## BeCd3Zn2Te6 [P1], neutral Li_i, 24 atoms per supercell, pure elements as reference
PET-MAD-S 1.6 (machine-learned potential) results
defect formation energy: -0.49 eV

## Si3Ge2Sn [P1], neutral Si vacancy (site 4 of 6), 48-atom cell, from the pure elements
MACE-MPA-0 (machine-learned potential) results
remark: doubtful: a label or description may not fit the structure that was computed
defect formation energy: 0.81 eV